ZnIBr (space group Pmmn) by DFT-HSE06 -> computed bandgap 3.21 eV
rubidium graphite (space group Pmmm) by DFT-r2SCAN -> computed bandgap 0.00 eV [experiment: RbC8 (Fddd): band gap 0 eV (a metal, no gap)]